Calculated properties

MS1 gives ZrW2Si6 (C222) a formation energy of -0.20 eV/atom.
DFT-PBEsol gives FeB4 (iron tetraboride) (Immm) a density of states within about 0.2 eV of the Fermi level of 0.192 states/eV per atom.
optPBE-vdW predicts that BaTeBr (Immm) has a volume of 40.3 Å³/atom.
WC gives Ge2Si5C (Cmm2) a density of states within about 0.2 eV of the Fermi level of 0.065 states/eV per atom.